Relaxed structures from a DFT study of Ba on Al's site in Al7BN8 (Cm)

They can include metastable forms and reference structures, such as a clean host or a free molecule. Learned potentials proposed many of the starting structures, and made any amorphous part.

A periodic cell (Al41B6BaN48, charge +1, atomic moments summing to 1.4 μB), relaxed in r2SCAN with forces of up to 0.20 eV/Å left:
96
Lattice="9.7657 0 0.0055 4.8829 -9.1373 0.0027 -0.0177 0 -10.5579" pbc="T T T"
Al 5.001 -0.019 -10.553
N 12.894 -6.093 -10.515
Al 4.863 -3.026 -10.519
N 8.014 -3.012 -10.517
Al 9.887 -3.044 -10.496
N 3.145 -0.023 -10.539
N 5.658 -7.626 -10.171
Al 7.525 -7.538 -9.818
N 10.301 -7.579 -9.685
Al 12.133 -7.569 -9.728
Al 2.481 -4.601 -9.619
N 10.369 -4.598 -9.618
N 5.49 -4.545 -9.613
Al 7.381 -4.517 -9.637
Al 2.484 -1.474 -9.596
N 5.479 -1.533 -9.607
Al 7.356 -1.539 -9.623
N 10.363 -1.466 -9.584
N 7.915 -7.275 -8.066
Ba 5.022 -7.731 -7.92
Al 9.733 -7.55 -7.892
Al 9.789 -4.585 -7.862
N 12.373 -7.415 -7.781
N 3.039 -4.729 -7.789
Al 4.964 -4.488 -7.816
N 7.913 -4.284 -7.799
Al 9.799 -1.676 -7.809
N 7.907 -1.567 -7.787
Al 4.94 -1.487 -7.835
N 3.051 -1.497 -7.721
N 10.309 -9.078 -6.992
N 10.543 -6.071 -6.983
B 12.142 -6.038 -6.968
Al 7.411 -5.904 -6.972
N 10.418 -3.16 -6.961
N 5.709 -2.951 -6.993
B 7.328 -3.008 -6.989
Al 2.48 -3.152 -6.937
Al 7.252 -0.023 -6.932
N 5.628 -5.782 -6.8
B 2.376 -0.58 -6.654
N 0.963 -0.48 -6.725
N 12.741 -6.099 -5.373
N 7.862 -3.04 -5.392
N 3.005 -0.119 -5.317
N 8.009 -0.006 -5.26
N 8.038 -6.101 -5.242
Al 9.893 -6.108 -5.218
Al 4.883 -6.031 -5.204
N 3.134 -3.083 -5.223
Al 9.758 -3.098 -5.249
Al 5.018 -3.041 -5.24
Al 4.879 -0.018 -5.24
Al 0.109 -0.099 -5.13
N 5.493 -7.611 -4.387
Al 7.378 -7.607 -4.392
Al 12.262 -7.649 -4.35
Al 7.372 -4.601 -4.364
N 10.388 -7.659 -4.346
Al 2.498 -4.561 -4.324
N 10.397 -4.572 -4.325
N 5.501 -4.547 -4.291
Al 2.484 -1.646 -4.262
N 10.369 -1.644 -4.264
N 5.512 -1.502 -4.333
Al 7.38 -1.509 -4.346
Al 4.982 -7.625 -2.594
Al 9.839 -7.606 -2.578
Al 9.85 -4.579 -2.564
Al 4.947 -4.505 -2.564
Al 4.975 -1.54 -2.557
N 12.826 -7.745 -2.512
N 7.927 -7.503 -2.543
N 7.938 -4.662 -2.543
N 3.045 -4.439 -2.476
N 3.059 -1.683 -2.465
Al 9.822 -1.575 -2.539
N 7.918 -1.391 -2.498
N 5.724 -6.055 -1.806
B 7.369 -6.029 -1.764
N 0.674 -0.037 -1.781
N 10.602 -9.134 -1.735
N 10.45 -6.097 -1.728
Al 12.28 -6.096 -1.704
N 10.6 -3.062 -1.677
B 2.464 -3.048 -1.67
N 5.553 -3.034 -1.662
Al 7.389 -3.043 -1.685
Al 2.514 -0.015 -1.71
B 7.336 0 -1.737
N 7.901 -5.99 -0.25
N 12.742 -9.128 -0.099
Al 5.003 -5.983 -0.089
N 2.983 -3.043 -0.063
Al 9.738 -0.082 -0.101
Al 9.773 -6.048 -0.036

A periodic cell (Al41B6BaN48, charge +3), relaxed in r2SCAN with forces of up to 0.40 eV/Å left:
96
Lattice="9.7657 0 0.0055 4.8829 -9.1373 0.0027 -0.0177 0 -10.5579" pbc="T T T"
Al 9.875 -3.071 -10.523
Al 4.818 -2.995 -10.548
N 7.995 -3.019 -10.528
Al 8.203 -7.604 -9.836
Al 12.082 -7.576 -9.76
N 10.157 -7.563 -9.749
Al 2.454 -4.59 -9.607
N 10.356 -4.585 -9.613
N 5.454 -4.532 -9.635
Al 7.348 -4.521 -9.633
N 5.449 -1.552 -9.611
Al 7.297 -1.595 -9.578
Al 2.454 -1.497 -9.612
N 10.32 -1.458 -9.631
Ba 5.167 -7.618 -8.594
N 7.917 -7.331 -8.063
N 12.357 -7.485 -7.893
Al 10.387 -7.544 -7.84
N 3.006 -4.713 -7.806
Al 4.911 -4.514 -7.82
Al 9.756 -4.535 -7.844
N 7.871 -4.335 -7.804
N 7.878 -1.626 -7.792
Al 9.769 -1.612 -7.827
N 3.008 -1.471 -7.771
Al 4.896 -1.497 -7.83
N 7.481 -8.015 -7.064
N 10.334 -9.129 -6.974
N 5.537 -5.961 -6.975
N 10.524 -5.969 -6.96
B 12.15 -6.017 -6.981
Al 2.459 -3.103 -6.959
N 10.397 -3.08 -6.991
N 5.675 -2.993 -7.022
B 7.299 -3.019 -6.997
Al 7.326 -0.031 -6.962
Al 7.331 -5.9 -6.905
N 0.847 -0.246 -6.904
B 2.393 -0.344 -6.78
N 12.71 -6.109 -5.43
N 7.837 -3.047 -5.406
Al 4.85 -6.11 -5.321
Al 4.992 -3.055 -5.271
Al 9.729 -3.067 -5.283
N 7.985 -0.008 -5.264
N 8.01 -6.066 -5.218
Al 9.854 -6.076 -5.227
N 3.117 -3.089 -5.249
N 2.98 -0.16 -5.235
Al 0.086 -0.021 -5.244
Al 4.85 -0.037 -5.239
Al 12.22 -7.652 -4.408
N 5.47 -7.602 -4.384
Al 7.347 -7.612 -4.422
N 10.347 -7.645 -4.378
Al 2.477 -4.57 -4.381
N 5.476 -4.603 -4.387
Al 7.348 -4.588 -4.361
N 10.375 -4.536 -4.351
N 10.344 -1.584 -4.357
N 5.496 -1.531 -4.351
Al 7.36 -1.509 -4.382
Al 2.453 -1.66 -4.297
Al 4.935 -4.513 -2.671
Al 4.925 -7.632 -2.63
Al 9.791 -7.6 -2.626
Al 9.813 -4.557 -2.616
Al 4.916 -1.569 -2.611
Al 9.825 -1.558 -2.641
N 12.77 -7.765 -2.544
N 7.884 -7.485 -2.523
N 7.899 -4.684 -2.523
N 3.036 -4.458 -2.513
N 3.002 -1.698 -2.475
N 7.909 -1.388 -2.506
B 7.272 -0.006 -1.852
N 5.697 -6.093 -1.796
B 7.348 -6.082 -1.779
N 10.416 -6.082 -1.782
Al 12.234 -6.106 -1.779
N 5.681 -0.012 -1.814
N 5.513 -3.059 -1.694
B 2.436 -3.043 -1.704
Al 7.358 -3.047 -1.699
N 10.562 -3.046 -1.714
N 0.627 -0.004 -1.744
Al 2.472 -0.011 -1.728
Al 4.842 -5.68 -0.285
Al 9.478 -0.429 -0.29
N 7.867 -6.042 -0.179
Al 9.794 -5.929 -0.116
N 2.947 -3.06 -0.091
Al 5.066 -0.112 -0.082
N 7.737 -0.002 -0.095
N 12.87 -6.111 0.001
N 3.149 -0.068 -0.013

A periodic cell (Al41B6BaN48, atomic moments summing to 0.7 μB), relaxed in r2SCAN with forces of up to 0.39 eV/Å left:
96
Lattice="9.7657 0 0.0055 4.8829 -9.1373 0.0027 -0.0177 0 -10.5579" pbc="T T T"
Al 4.869 -3.027 -10.545
N 8.02 -3.014 -10.545
Al 9.892 -3.041 -10.518
N 3.144 -0.006 -10.55
N 5.603 -7.625 -10.025
Al 12.174 -7.563 -9.767
Al 7.41 -7.534 -9.811
N 10.339 -7.579 -9.709
Al 2.489 -4.602 -9.655
Al 7.374 -4.518 -9.668
Al 7.376 -1.528 -9.661
N 10.372 -4.605 -9.648
N 5.489 -4.535 -9.649
Al 2.487 -1.465 -9.62
N 5.494 -1.526 -9.639
N 10.369 -1.473 -9.606
N 7.944 -7.263 -8.082
Al 9.738 -7.551 -7.929
Al 9.788 -4.6 -7.895
Al 4.975 -4.494 -7.854
Al 4.953 -1.487 -7.871
Ba 4.984 -7.749 -7.767
N 12.352 -7.41 -7.818
N 3.042 -4.729 -7.821
N 7.918 -4.279 -7.829
Al 9.814 -1.695 -7.837
N 7.919 -1.567 -7.814
N 3.071 -1.504 -7.745
N 10.313 -9.08 -7.015
N 10.547 -6.074 -7.006
B 12.136 -6.04 -7.008
Al 7.416 -5.904 -7.001
Al 2.484 -3.157 -6.967
N 10.422 -3.186 -6.986
B 7.333 -3.008 -7.023
N 5.718 -2.944 -7.024
Al 7.249 -0.027 -6.96
N 5.647 -5.743 -6.804
N 0.994 -0.558 -6.705
B 2.399 -0.61 -6.664
N 12.756 -6.104 -5.392
N 7.871 -3.04 -5.413
N 8.047 -6.1 -5.26
Al 9.767 -3.105 -5.272
Al 5.025 -3.041 -5.272
N 3.023 -0.122 -5.333
Al 4.89 -0.017 -5.262
N 8.022 -0.009 -5.287
Al 9.899 -6.111 -5.244
Al 4.899 -6.013 -5.217
N 3.138 -3.081 -5.249
Al 0.124 -0.121 -5.125
N 10.4 -7.66 -4.369
Al 12.277 -7.651 -4.368
N 5.501 -7.613 -4.412
Al 7.387 -7.607 -4.41
Al 7.375 -4.601 -4.386
N 5.518 -1.503 -4.358
Al 7.386 -1.511 -4.369
Al 2.506 -4.563 -4.349
N 10.405 -4.578 -4.347
N 5.506 -4.53 -4.302
N 10.372 -1.666 -4.265
Al 2.487 -1.645 -4.278
Al 5 -7.621 -2.597
Al 9.842 -7.608 -2.599
N 7.934 -7.508 -2.568
N 7.946 -4.655 -2.567
Al 9.855 -4.581 -2.583
Al 4.955 -4.507 -2.571
Al 4.978 -1.532 -2.579
N 12.836 -7.74 -2.537
N 3.049 -4.434 -2.507
N 3.065 -1.679 -2.485
Al 9.825 -1.573 -2.542
N 7.92 -1.395 -2.526
N 10.607 -9.131 -1.755
N 5.721 -6.038 -1.831
B 7.355 -6.019 -1.774
N 0.677 -0.046 -1.807
N 10.451 -6.099 -1.749
Al 12.286 -6.09 -1.727
N 10.606 -3.068 -1.696
B 2.47 -3.045 -1.691
N 5.557 -3.023 -1.689
Al 7.392 -3.041 -1.709
Al 2.51 -0.006 -1.719
B 7.349 -0.002 -1.748
N 7.891 -5.996 -0.266
N 12.762 -9.13 -0.14
Al 5.04 -6.057 -0.074
Al 9.76 -6.067 -0.052
N 2.988 -3.035 -0.09
Al 0.026 -0.002 -0.097
N 12.918 -6.077 0.003
Al 5.015 -0.004 -0.012

A periodic cell (Al41B6BaN48, charge +2, atomic moments summing to 2.1 μB), relaxed in r2SCAN with forces of up to 0.35 eV/Å left:
96
Lattice="9.7657 0 0.0055 4.8829 -9.1373 0.0027 -0.0177 0 -10.5579" pbc="T T T"
Al 4.999 -0.021 -10.552
N 12.891 -6.095 -10.522
Al 4.859 -3.025 -10.538
N 8.014 -3.013 -10.52
Al 9.885 -3.041 -10.5
N 3.141 -0.021 -10.534
N 5.643 -7.626 -10.124
Al 7.522 -7.54 -9.816
N 10.3 -7.581 -9.678
Al 12.137 -7.573 -9.733
Al 7.387 -4.519 -9.651
Al 2.471 -4.604 -9.638
N 5.492 -4.551 -9.625
N 10.365 -4.599 -9.626
Al 2.48 -1.476 -9.599
N 5.475 -1.542 -9.609
Al 7.353 -1.543 -9.626
N 10.357 -1.462 -9.578
N 7.892 -7.287 -8.049
Al 9.733 -7.56 -7.893
Al 9.81 -4.582 -7.871
Al 4.921 -4.427 -7.877
Ba 5.082 -7.636 -7.842
N 12.392 -7.427 -7.789
N 3.037 -4.736 -7.796
N 7.923 -4.285 -7.806
Al 9.792 -1.683 -7.811
N 7.9 -1.581 -7.784
Al 4.935 -1.484 -7.842
N 3.048 -1.501 -7.72
N 10.312 -9.085 -6.993
N 10.542 -6.079 -6.988
B 12.144 -6.046 -6.971
Al 7.495 -5.891 -6.972
N 10.42 -3.159 -6.959
N 5.715 -2.97 -6.991
B 7.341 -3.003 -6.987
Al 2.475 -3.153 -6.934
Al 7.255 -0.03 -6.935
N 5.656 -5.657 -6.743
B 2.375 -0.584 -6.659
N 0.954 -0.471 -6.738
N 12.739 -6.108 -5.383
N 7.865 -3.04 -5.396
N 2.999 -0.122 -5.324
N 8.01 -0.008 -5.264
N 8.037 -6.102 -5.24
Al 9.899 -6.111 -5.215
N 3.134 -3.086 -5.223
Al 9.761 -3.097 -5.247
Al 5.011 -3.032 -5.237
Al 4.876 -0.023 -5.242
Al 4.842 -6.044 -5.133
Al 0.103 -0.116 -5.127
N 5.494 -7.617 -4.403
Al 7.384 -7.613 -4.387
Al 7.393 -4.596 -4.356
N 10.378 -7.664 -4.347
Al 12.248 -7.664 -4.348
Al 2.484 -4.558 -4.324
N 5.515 -4.552 -4.313
N 10.39 -4.575 -4.325
Al 2.485 -1.647 -4.259
N 10.372 -1.647 -4.261
N 5.511 -1.504 -4.336
Al 7.38 -1.51 -4.344
Al 4.977 -7.634 -2.593
Al 9.836 -7.609 -2.575
Al 9.851 -4.58 -2.559
Al 4.948 -4.51 -2.566
Al 4.973 -1.537 -2.559
N 12.824 -7.748 -2.518
N 7.923 -7.503 -2.543
N 7.937 -4.665 -2.543
N 3.047 -4.443 -2.488
N 3.059 -1.683 -2.465
Al 9.824 -1.572 -2.534
N 7.919 -1.392 -2.501
N 5.722 -6.063 -1.812
B 7.367 -6.036 -1.769
N 0.675 -0.031 -1.768
N 10.602 -9.136 -1.734
N 10.449 -6.1 -1.73
Al 12.277 -6.099 -1.711
N 10.602 -3.062 -1.678
B 2.463 -3.047 -1.673
N 5.554 -3.037 -1.677
Al 7.391 -3.043 -1.687
Al 2.516 -0.017 -1.707
B 7.334 -0.006 -1.738
N 7.895 -5.998 -0.248
N 12.737 -9.131 -0.099
Al 4.996 -5.991 -0.096
N 2.981 -3.044 -0.068
Al 9.729 -0.082 -0.092
Al 9.771 -6.053 -0.039

A periodic cell (Al41B6BaN48, charge -1), relaxed in r2SCAN with forces of up to 0.30 eV/Å left:
96
Lattice="9.7657 0 0.0055 4.8829 -9.1373 0.0027 -0.0177 0 -10.5579" pbc="T T T"
N 8.028 -3.051 -10.55
Al 4.997 -6.13 -10.535
N 12.909 -6.088 -10.548
Al 9.775 -6.009 -10.518
Al 4.893 -3.128 -10.519
Al 9.882 -3.007 -10.532
N 2.722 -0.001 -10.488
Al 9.744 0.001 -10.425
N 7.921 -0.001 -10.114
Al 2.494 -4.595 -9.656
Al 7.375 -4.544 -9.653
N 5.456 -7.588 -9.562
Al 7.308 -7.625 -9.596
N 5.511 -4.637 -9.644
N 10.396 -4.501 -9.644
Al 2.425 -1.513 -9.598
N 10.338 -1.547 -9.559
Al 12.314 -7.499 -9.472
Al 7.433 -1.639 -9.475
N 10.499 -7.212 -9.41
N 5.619 -1.925 -9.413
Al 4.977 -4.596 -7.87
Al 9.861 -4.541 -7.869
N 7.926 -7.738 -7.763
Al 4.948 -7.584 -7.805
Al 9.852 -7.553 -7.787
N 3.057 -4.671 -7.809
N 7.942 -4.468 -7.807
Al 4.971 -1.584 -7.79
Al 9.83 -1.552 -7.801
N 3.046 -1.402 -7.766
N 12.825 -7.403 -7.651
N 7.941 -1.736 -7.654
N 5.706 -9.136 -6.999
N 5.56 -6.081 -6.957
Al 7.389 -6.086 -6.969
N 10.609 -6.008 -6.951
Al 2.505 -3.053 -6.972
N 5.726 -3.128 -6.953
N 10.442 -3.055 -6.955
B 2.464 -0.001 -6.995
N 5.554 0.001 -7.039
Al 7.395 0 -7.021
B 12.24 -6.058 -6.947
B 7.358 -3.082 -6.95
N 12.776 -6.035 -5.367
N 7.893 -3.105 -5.37
N 2.993 -0.001 -5.396
Al 5.005 -9.136 -5.257
Al 4.898 -6.09 -5.254
Al 9.868 -6.01 -5.273
Al 4.984 -3.128 -5.274
Al 9.781 -3.048 -5.252
Al 4.889 0 -5.328
N 8.008 0 -5.273
N 8.005 -6.078 -5.234
N 3.122 -3.059 -5.237
N 10.363 -7.572 -4.499
Al 12.238 -7.601 -4.477
N 5.481 -1.565 -4.501
Al 7.355 -1.538 -4.48
N 5.517 -7.6 -4.361
Al 7.386 -7.592 -4.378
Al 2.501 -1.546 -4.381
N 10.4 -1.536 -4.359
N 5.501 -4.612 -4.306
Al 7.376 -4.609 -4.327
Al 2.493 -4.529 -4.331
N 10.384 -4.526 -4.304
N 12.84 -7.721 -2.654
Al 9.827 -7.546 -2.737
Al 4.944 -1.592 -2.74
N 7.959 -1.419 -2.656
Al 4.969 -7.625 -2.594
Al 9.854 -1.511 -2.592
N 7.926 -7.515 -2.521
N 7.93 -4.688 -2.493
Al 4.963 -4.564 -2.542
Al 9.846 -4.573 -2.541
N 3.048 -4.451 -2.497
N 3.043 -1.626 -2.524
N 5.892 0 -2.444
B 7.301 -0.003 -2.432
N 5.722 -6.105 -1.729
B 7.357 -6.093 -1.686
N 10.429 -6.129 -1.717
Al 12.274 -6.13 -1.697
B 2.474 -3.044 -1.691
N 5.546 -3.009 -1.718
Al 7.391 -3.009 -1.699
N 10.605 -3.03 -1.727
N 0.549 0.001 -1.693
Al 2.392 -0.001 -1.679
Ba 5.174 0 -0.162
N 7.896 -6.1 -0.122
N 3.013 -3.036 -0.126

A periodic cell (Al41B6BaN48, charge +1, atomic moments summing to 1.4 μB), relaxed in r2SCAN with forces of up to 0.24 eV/Å left:
96
Lattice="9.7657 0 0.0055 4.8829 -9.1373 0.0027 -0.0177 0 -10.5579" pbc="T T T"
Al 5.005 -6.107 -10.55
Al 9.887 -3.018 -10.547
N 2.791 0 -10.489
Al 14.61 -9.132 -10.446
N 12.769 -9.135 -10.128
Al 2.487 -4.591 -9.652
N 5.433 -7.587 -9.573
Al 7.289 -7.624 -9.6
N 5.509 -4.592 -9.639
Al 7.378 -4.549 -9.65
N 10.385 -4.536 -9.642
Al 2.404 -1.513 -9.604
N 10.315 -1.539 -9.571
Al 12.414 -7.477 -9.466
Al 7.536 -1.653 -9.47
N 10.503 -7.171 -9.396
N 5.626 -1.98 -9.384
Al 4.961 -4.606 -7.86
Al 9.847 -4.535 -7.864
N 7.915 -7.734 -7.776
Al 4.965 -7.585 -7.791
N 3.053 -4.676 -7.815
N 7.938 -4.46 -7.811
Al 9.846 -1.548 -7.791
N 3.032 -1.405 -7.783
Al 9.803 -7.558 -7.732
N 12.834 -7.403 -7.653
N 7.946 -1.73 -7.654
Al 4.919 -1.574 -7.728
N 10.433 -9.134 -7.055
N 5.708 -9.136 -6.997
B 7.331 -9.134 -6.98
Al 12.281 -9.133 -7.012
N 5.56 -6.078 -6.958
Al 7.384 -6.074 -6.966
N 10.605 -6.024 -6.982
Al 2.497 -3.063 -6.973
N 5.724 -3.111 -6.989
B 7.372 -3.076 -6.951
N 10.438 -3.058 -6.959
B 12.251 -6.064 -6.949
N 12.766 -6.032 -5.38
N 7.884 -3.102 -5.383
N 2.99 0.001 -5.413
Al 4.997 -9.135 -5.253
Al 9.768 -9.135 -5.318
N 12.885 -9.135 -5.275
Al 4.891 -6.087 -5.256
Al 9.87 -6.017 -5.271
Al 4.985 -3.114 -5.277
Al 9.775 -3.046 -5.255
N 8.008 -6.082 -5.24
N 3.123 -3.052 -5.246
N 10.368 -7.584 -4.493
Al 12.243 -7.599 -4.478
N 5.486 -1.548 -4.494
Al 7.361 -1.534 -4.48
N 5.505 -7.597 -4.362
Al 7.374 -7.591 -4.384
Al 2.49 -1.544 -4.388
N 10.387 -1.536 -4.361
N 5.5 -4.603 -4.326
Al 7.374 -4.609 -4.337
Al 2.491 -4.523 -4.34
N 10.383 -4.527 -4.321
Al 9.807 -7.546 -2.741
Al 4.922 -1.585 -2.743
N 12.82 -7.735 -2.642
Al 4.962 -7.626 -2.596
Al 4.955 -4.559 -2.568
Al 9.839 -4.573 -2.565
Al 9.847 -1.501 -2.594
N 7.939 -1.396 -2.643
N 7.915 -7.509 -2.528
N 7.923 -4.69 -2.498
N 3.037 -4.444 -2.5
N 3.03 -1.626 -2.531
B 12.162 -9.134 -2.397
N 10.732 -9.133 -2.332
N 5.442 -9.132 -1.679
Al 7.29 -9.136 -1.689
N 5.71 -6.092 -1.738
B 7.337 -6.085 -1.712
N 10.417 -6.132 -1.722
Al 12.266 -6.123 -1.708
B 2.452 -3.051 -1.716
N 5.536 -2.999 -1.725
Al 7.384 -3.011 -1.715
N 10.592 -3.036 -1.736
N 7.868 -6.106 -0.126
N 2.984 -3.032 -0.125
Ba 5.236 -0.005 -0.052
N 12.928 -6.073 0.004
Al 9.736 -5.972 -0.022
Al 4.852 -3.162 -0.027
N 8.041 -3.062 0

A periodic cell (Al41B6BaN48, charge +3), relaxed in r2SCAN with forces of up to 0.20 eV/Å left:
96
Lattice="9.7657 0 0.0055 4.8829 -9.1373 0.0027 -0.0177 0 -10.5579" pbc="T T T"
Al 5.032 -6.156 -10.48
Al 9.726 -6.149 -10.501
N 12.917 -6.078 -10.518
N 7.995 -3.048 -10.518
N 2.923 -0.083 -10.477
Ba 5.311 -0.855 -9.992
Al 2.343 -1.602 -9.686
Al 7.404 -7.677 -9.59
Al 12.263 -7.563 -9.598
Al 12.15 -4.691 -9.569
N 10.314 -4.626 -9.581
N 5.456 -4.518 -9.623
Al 7.352 -4.518 -9.61
Al 8.224 -1.538 -9.572
N 10.189 -1.538 -9.577
N 5.524 -7.626 -9.547
N 10.397 -7.568 -9.545
N 3.166 -1.879 -8.098
Al 4.913 -7.559 -7.817
Al 9.834 -7.589 -7.799
N 3.002 -4.829 -7.776
Al 4.904 -4.565 -7.849
Al 9.802 -4.566 -7.809
N 7.9 -4.395 -7.766
N 7.895 -7.704 -7.685
N 12.785 -7.526 -7.748
N 7.975 -1.625 -7.728
Al 9.95 -1.498 -7.682
Al 4.667 -1.599 -7.24
N 5.53 -6.054 -6.981
N 10.571 -6.09 -6.956
B 12.207 -6.125 -6.969
Al 2.48 -3.208 -7.018
N 5.736 -3.057 -6.992
B 7.355 -3.045 -6.958
N 5.486 -0.024 -6.96
N 5.746 -9.043 -6.925
Al 7.361 -6 -6.931
N 10.429 -3.068 -6.94
Al 7.356 -0.01 -6.942
B 7.217 -8.699 -6.738
N 7.857 -9.064 -5.375
N 12.738 -6.09 -5.369
N 7.844 -3.03 -5.356
Al 4.857 -6.099 -5.28
N 3.173 -3.028 -5.305
Al 4.946 -9.1 -5.186
N 12.85 -9.118 -5.207
Al 9.778 -9.049 -5.175
N 8.028 -6.058 -5.223
Al 9.902 -6.06 -5.217
Al 5.058 -3.13 -5.223
Al 9.735 -3.048 -5.239
N 5.505 -7.562 -4.351
Al 2.494 -4.531 -4.372
Al 2.425 -1.554 -4.427
N 5.463 -1.517 -4.391
N 10.336 -1.528 -4.372
N 10.382 -7.582 -4.273
Al 12.269 -7.611 -4.312
Al 7.362 -7.499 -4.298
N 5.524 -4.636 -4.349
Al 7.4 -4.585 -4.326
N 10.384 -4.516 -4.326
Al 7.367 -1.477 -4.32
Al 4.738 -1.809 -2.727
Al 5.043 -7.607 -2.57
Al 4.973 -4.658 -2.63
Al 9.793 -4.556 -2.571
N 2.912 -1.729 -2.575
Al 9.856 -1.5 -2.579
N 12.934 -7.711 -2.504
Al 9.728 -7.45 -2.532
N 7.855 -7.399 -2.469
N 7.888 -4.659 -2.484
N 3.05 -4.464 -2.53
N 7.929 -1.367 -2.464
N 5.125 -0.164 -2.05
B 2.351 -3.075 -1.794
N 10.535 -3.045 -1.76
N 0.709 0.001 -1.75
B 12.523 -9.108 -1.661
N 11.043 -8.667 -1.697
N 5.702 -6.08 -1.675
B 7.315 -6.076 -1.667
Al 12.249 -6.105 -1.683
N 10.402 -6.004 -1.658
N 5.501 -3.097 -1.704
Al 7.368 -3.026 -1.673
Al 2.566 -0.003 -1.696
Al 4.534 -3.606 -0.287
N 2.807 -3.113 -0.187
N 12.914 -9.114 -0.064
N 7.843 -6.092 -0.059
Al 5.086 -9.058 -0.013
Al 9.92 -3.168 -0.022

A periodic cell (Al41B6BaN48, charge +3, atomic moments summing to 1.4 μB), relaxed in r2SCAN with forces of up to 0.31 eV/Å left:
96
Lattice="9.7657 0 0.0055 4.8829 -9.1373 0.0027 -0.0177 0 -10.5579" pbc="T T T"
Al 5.116 -9.059 -10.553
Al 9.731 -6.172 -10.51
Al 5.018 -6.141 -10.482
N 12.91 -6.082 -10.519
N 7.994 -3.041 -10.521
N 2.851 -0.077 -10.451
Ba 5.279 -0.813 -9.985
Al 2.335 -1.616 -9.67
Al 7.388 -7.661 -9.579
Al 12.277 -7.575 -9.601
Al 12.159 -4.69 -9.578
N 10.319 -4.637 -9.601
N 5.459 -4.508 -9.625
Al 7.357 -4.515 -9.615
N 10.193 -1.556 -9.566
Al 8.226 -1.524 -9.579
N 5.519 -7.599 -9.539
N 10.405 -7.562 -9.53
N 3.171 -1.89 -8.092
Al 4.91 -7.553 -7.813
Al 9.835 -7.585 -7.794
N 3.004 -4.832 -7.779
Al 4.906 -4.565 -7.849
Al 9.807 -4.568 -7.824
N 7.905 -4.397 -7.772
N 7.895 -7.7 -7.682
N 12.785 -7.525 -7.744
N 7.975 -1.627 -7.729
Al 9.945 -1.506 -7.679
Al 4.683 -1.61 -7.256
N 5.53 -6.05 -6.975
N 10.574 -6.085 -6.963
B 12.209 -6.127 -6.974
Al 2.483 -3.214 -7.015
N 5.742 -3.064 -6.986
B 7.358 -3.048 -6.959
N 5.485 -0.029 -6.968
N 5.745 -9.045 -6.93
Al 7.36 -5.996 -6.931
N 10.431 -3.077 -6.94
Al 7.356 -0.012 -6.945
B 7.215 -8.7 -6.743
N 7.853 -9.065 -5.38
N 12.736 -6.089 -5.366
N 7.848 -3.035 -5.356
Al 4.852 -6.091 -5.276
N 3.174 -3.034 -5.302
Al 4.942 -9.104 -5.19
Al 9.777 -9.06 -5.189
N 12.848 -9.12 -5.211
N 8.027 -6.06 -5.221
Al 9.903 -6.054 -5.235
Al 5.06 -3.125 -5.216
Al 9.736 -3.055 -5.239
N 5.486 -7.563 -4.354
Al 2.493 -4.533 -4.37
Al 2.424 -1.557 -4.435
N 5.469 -1.515 -4.389
N 10.339 -1.533 -4.38
N 10.387 -7.585 -4.306
Al 12.274 -7.615 -4.31
Al 7.332 -7.505 -4.321
N 5.524 -4.632 -4.341
Al 7.4 -4.586 -4.322
N 10.382 -4.524 -4.32
Al 7.373 -1.479 -4.325
Al 4.721 -1.731 -2.729
Al 5.042 -7.597 -2.565
Al 9.65 -7.429 -2.633
Al 4.968 -4.624 -2.623
Al 9.807 -4.583 -2.561
N 2.897 -1.722 -2.58
Al 9.88 -1.508 -2.583
N 12.931 -7.71 -2.498
N 7.813 -7.411 -2.491
N 7.895 -4.665 -2.474
N 3.045 -4.461 -2.527
N 7.964 -1.369 -2.482
N 5.051 -0.058 -2.01
N 5.586 -9.133 -1.75
B 2.36 -3.087 -1.789
N 10.54 -3.068 -1.755
B 12.574 -9.089 -1.677
N 5.697 -6.057 -1.674
B 7.306 -6.058 -1.664
N 10.415 -6.094 -1.682
Al 12.269 -6.112 -1.685
N 5.5 -3.035 -1.718
Al 7.376 -3.009 -1.678
Al 2.551 -0.009 -1.679
N 11.074 -8.917 -1.532
Al 4.565 -3.552 -0.274
N 2.822 -3.111 -0.19
N 12.973 -9.104 -0.061
N 7.848 -6.09 -0.07
Al 9.913 -3.168 -0.019
